Calculated properties

[TASK on r2SCAN geometries] Zn2SnO4 (P4122) with Sb at 1.5×10²¹ cm⁻³ on 6.25% of Zn sites, periodic supercell, dopant charge state q = 0, site next to 4 O, undoped r2SCAN cell parameters, site point group 2, SOC not included (remark: the same calculation in HSE06 missed its lab check): Drude effective mass in the c direction of the dopant-free host with the same number of electrons in rigid bands = 0.482 mₑ, m_opt,⊥c (undoped host, RBA, matched electron concentration) = 0.489 mₑ
[PBEsol ΔSCF on r2SCAN+rVV10 geometries] hydroxylated monoclinic HfO2 (-111) facet with 2.3 terminal OH and 2.3 μ-OH groups per nm², surface O atom (bonded to 3 Hf, and to Zn of the adsorbate; 1.4 Å below the adsorbate-free surface's top heavy atom) beside intact adsorbed ZnMe2, areal coverage of 0.76 per square nanometer (remark: its lab check passed, but had no case like this): O 1s BE (vs. E_vac of the adsorbate-free surface, one-point calibration to experiment) = 535.09 eV, O 1s core-level shift with respect to the substrate line = -0.25 eV
[DFT (r2SCAN)] ZrB2 (P6/mmm), calcium-on-zirconium substitution (Ca_Zr): partial charge on calcium from Bader analysis = 1.20 e, μ(Ca) = 0 μB, Ω_rel = 3.5 Å^3, d_min(Ca-B) = 2.57 angstrom, d_min(Ca-Zr) = 3.17 angstrom
[binary-encounter-Bethe (BEB) theory on G0W0 levels//ωB97X-D3(BJ)] gaseous ScCl2I, name: dichloroiodoscandium (remark: not checked against measurements): peak total electron-impact ionisation cross-section = 15.7 Å², electron energy at the ionization cross section maximum = 62 eV
[optB86b-vdW on r2SCAN geometries] ScAl (Pm-3m), magnesium-on-aluminum substitution (Mg_Al) (remark: not checked against measurements): defect formation energy of dissolved Mg, chemical potentials fixed by bulk Mg and bulk Al = 0.58 eV
[DFT (LDA)] a bilayer of H-MoSTe (Te-Mo-S from the bottom) on MoSe2 in AbA CaC stacking, sites lettered from the bottom, anions in capitals, strained to a common lattice (remark: not checked against measurements): total energy relative to the AbA BcB configuration = -10.56 meV per unit cell, d_int (distance between the layers' facing atomic planes) = 3.222 angstrom, potential step (top vacuum minus bottom vacuum) = -1204.4 mV, rigid-layer shear mode frequency = 20.4 1/cm, rigid-layer breathing mode frequency = 29.4 1/cm
[harmonic transition-state theory on rev-vdW-DF2] bond scission SiH2Cl2* → SiH2Cl* + Cl* on the δ-Ni2Si(100) slab (b < a < c) terminated in Ni and precovered with 22.9 Ni per nm², slab area 1.05 × 10⁻¹⁴ cm² per cell (remark: this method missed its lab check on clean surfaces' barriers; an adsorbed state may be short-lived; it may split as it lands; the path may rise further; only an estimate, as no saddle converged; further bonds break past the saddle): decadic logarithm of the forward rate coefficient in s⁻¹ at 200 °C = 12.0, decadic logarithm of the forward rate coefficient in s⁻¹ at 300 °C = 12.1, decadic logarithm of the forward rate coefficient in s⁻¹ at 400 °C = 12.1
[DFT-PBEsol] polar orthorhombic (Pca21) HfO2 with N on 1.56% of the anion sites and H on 1.56% of the anion sites, stress-free, Hf32O62NH cell (remark: not checked against measurements): Hill-averaged bulk modulus = 222 GPa, Hill average of the shear modulus, μH = 112 GPa
[HSE06 on r2SCAN geometries (VASP)] InP (F-43m), interstitial H at the coherent twin boundary on (111), rotational twin, charge state +1 (remark: not checked against measurements; a relaxation didn't converge; uncertain by about 0.005 eV from the potential step across the fault): minimum segregation energy over sites in the planar fault, for the side of the polar fault on which the defect has the lower energy, negative if bound to the fault = -0.008 eV, dopant segregation energy at the most favorable site near the fault, taken from the side of the polar fault with the lower dopant energy, negative values meaning segregation is favored = -0.039 eV
[DFT (r2SCAN)] amorphous phase of In-Ga-Zn-O with 1:3:2 cation stoichiometry, O atom (bonded to 2 Ga and 1 Zn; 3.27 Å from the defect) at interstitial H (charge -1; as a hydroxyl; nearest metals Ga at 2.5 Å, Zn at 2.5 Å, Zn at 2.6 Å, Ga at 2.7 Å and In at 2.9 Å) (remark: such values missed their lab check; a learned potential made the glass; metals trap two of the electrons, and in HSE06 such forms are almost never as stable as charge +1; includes a lasting rearrangement of the glass; the sign means little, as η is near 1): ¹⁷O quadrupolar coupling constant C_Q = -2.38 MHz, EFG tensor asymmetry = 0.98
[DFT-PBEsol] Nb self-diffusion along the Σ5 (310)[001] symmetric tilt grain boundary in bcc Nb (remark: the same calculation in r2SCAN missed its lab check): energy barrier for niobium-vacancy migration parallel to [001] = 0.23 eV, energy barrier for niobium-vacancy migration parallel to [1-30] = 0.23 eV, Nb self-interstitial Em ∥ [001] = 0.02 eV
[DFT (r2SCAN)] amorphous phase of In-Ga-Zn-O with 2:1:1 cation stoichiometry, Zn atom (bonded to 4 O; 3.38 Å from the defect) at an O vacancy holding one H (charge +1; as H on metal; the missing O was bonded to 1 In and 2 Ga; nearest metals Ga at 1.7 Å, Ga at 2.2 Å, In at 2.3 Å, In at 3.0 Å and Zn at 3.4 Å) (remark: not checked against measurements; a learned potential made the glass; without the cell's charged background, about 0.2 eV higher per unit of positive charge; with the core hole its sign may differ): initial-state contribution to the Zn 1s binding energy shift from the average over Zn atoms in the defect-free film = 0.19 eV, initial-state Zn 1s core-level binding energy shift relative to the same atom in the defect-free structure = -0.13 eV
[r2SCAN+rVV10] Si(100)-(2×1) passivated with one Br per dimer atom, in which 3.4 Br/nm² have been swapped for F, periodic surface cell, 1.18 nm² in area (remark: from a provisional projection): mean ICOHP of the intact Si–Si back bonds before modification, for surface Si bonded to 1 F of the added atoms = -5.28 eV, mean ICOHP of remaining silicon–silicon back bonds after the modification at surface Si attached to 1 added F = -5.42 eV
[ωB97M-V//r2SCAN+rVV10] α-cristobalite SiO2(101) with 4.9 single silanols per nm², reaction O-Cr(C5H5)* + H2O → O-Cr(OH)* + CpH (co-reactant's ligand exchange; following O-H* + CrCp2 → O-Cr(C5H5)* + CpH; the grafted Cr is bonded to one O and one OH of the surface), 1.63 nm² cell (remark: not checked against measurements): adsorption energy before reaction (negative if bound) = -0.81 eV, reaction energy after desorption of the gaseous product, relative to the separated reactants = 0.73 eV, energy change from separated reactants to products still adsorbed on the surface = -0.45 eV, desorption energy of the gaseous product = 1.18 eV
[DFT (r2SCAN)] C dangling bond (backed by three C) with added H near the interface of SiO2 on diamond(111), 0.9 Å into the diamond from interface 1 (remark: one site in one model; a lower structure may be missing; not checked against measurements): passivation reaction energy (negative if exothermic) exchanging atoms with H2 molecules (Fermi level at mid-gap of diamond) = -2.14 eV
[r2SCAN-D4/SMD//B3LYP-D4] cleavage of the Si–N bond of the silicon nitride cluster model Si(NH2)2(OH)-NHSiH3 by HF in aqueous solution, 6 added explicit waters, c(etchant) = 1 mol/L, along the associative path (remark: this method missed its lab check): ΔG of the reactant complex vs. separated reactants (25 °C) = -15.3 kJ mol⁻¹, ΔG‡(TS1) vs. separated reactants (Si–O formation, 25 °C) = 9.9 kJ mol⁻¹, ΔG(INT1, adduct) at 25 °C relative to separated reactants = -8.6 kJ mol⁻¹, ΔG of TS2 vs. separated reactants (H transfer, 25 °C) = -12.1 kJ mol⁻¹, ΔG(separated reactants → adduct Int2) at 25 °C = -17.2 kJ mol⁻¹, ΔG(TS3, H transfer) vs. separated reactants at 25 °C = -14.0 kJ mol⁻¹